formula & space group & system & method & remark & result \\
\hline
calcium zinc copper germanide Ca$_2$Zn$_{11}$CuGe$_4$ & I4/mmm, no. 139 & - & PET-OMat-S (machine-learned potential) & - & polycrystalline shear modulus in the Voigt-Reuss-Hill approximation 27.05 GPa; VRH Young's modulus 71.24 GPa; ω$_{max}$(Γ) of the simulation cell 235.9 cm^-1; ΔH$_{mix}$ relative to CaCu$_6$Ge$_2$ (P4/mmm) and CaZn$_6$Ge$_2$ (P4/mmm) -12.68 meV atom⁻¹; isotropic Poisson ratio (VRH) 0.317; speed of sound (longitudinal, polycrystalline) 4.056 km/s \\
Nb2RhCo2 & P4/mbm & - & DFT-PBEsol & - & near-Fermi-level density of states (DOS, window half-width ≈ 0.2 eV) 0.808 states/eV per atom; polycrystalline shear modulus in the Voigt-Reuss-Hill approximation 98.26 GPa; VRH Young's modulus 260.0 GPa; c$_{11}$ 361.1 GPa; c$_{12}$ 189.8 GPa; c$_{13}$ 190.7 GPa \\
intermetallic ZnAl (100) & P4/nmm, no. 129 & thickness t = 9.8 Å & optB88-vdW & - & calculated VBM–CBM gap 0.00 eV \\
intermetallic LaGa$_2$Al$_4$ (100) & Cmmm, no. 65 & thickness t = 4.2 Å & DFT-HSE06 & - & calculated VBM–CBM gap 0.00 eV \\
Rb5CuSb2 & R-3m & - & DFT-PBEsol & - & formation enthalpy -0.33 eV per atom \\
ScGe2Sb3Te8 & Cm & sheet, 2 layers & DFT-HSE06 & doubtful & WF 4.41 eV \\
intermetallic SrLa$_5$Ag$_6$ & - & slab cut parallel to the (010) plane, film thickness ~8 Å, {110}-oriented with respect to the parent cubic axes, Au in place of the outermost Ag & DFT (LDA) & - & calculated VBM–CBM gap 0.00 eV \\
VHfS$_2$Se$_2$ & - & neutral S monovacancy (next to 1 Hf and 2 V) in a sheet, simulation box of 36 atoms & DFT (LDA) & - & near-Fermi-level density of states (DOS, window half-width ≈ 0.4 eV) 0.468 states/eV per atom; spin polarisation in the vicinity of the Fermi level 36.29 %; net spin magnetization integrated over the cell 7.347 μ_B; maximum local spin moment 1.287 μ_B \\